DFT results

Ga₂In₂S₃Se (space group Fmm2); PBEsol (remark: doubtful: the cell and its end members may not have kept one structure); ΔH_mix relative to InGaSe₂ (I4/mcm) and InGaS₂ (I4/mcm) 3.178 meV per atom